* zircon (ZrSiO4), P_Si-V_Zr associate, in its lowest form at each charge: r²SCAN (remark: not checked against measurements) lowest principal value of the force dipole tensor at defect charge q = -3, Fermi level at the top of the valence band (positive when it dilates the crystal) 8.7 eV, middle eigenvalue of the elastic dipole tensor, charge state -3, EF at the valence band maximum (positive for lattice expansion) 12.5 eV, largest eigenvalue of the defect force-dipole tensor at charge -3, with the Fermi level at the valence band edge (positive when the defect expands the lattice) 13.5 eV
* 4H-SiC in P63mc, F on C's site next to vanadium (V, which isn't a vacancy) on Si's site, in its lowest form at each charge: HSE06 (remark: not checked against measurements) lowest eigenvalue of the elastic dipole tensor in charge state 0 (positive for lattice expansion) -1.2 eV, intermediate eigenvalue of the elastic dipole tensor in charge state 0 (positive for lattice expansion) 11.6 eV, largest eigenvalue of the defect force-dipole tensor at charge 0 (positive when the defect expands the lattice) 29.3 eV